Re_{Ni} in NiSi2 (Fm-3m) was studied in DFT-r2SCAN, where its Bader charge on Re equals -1.17 e, its μ(Re) equals 0 μB and its closest Re-Si contact equals 2.41 Å.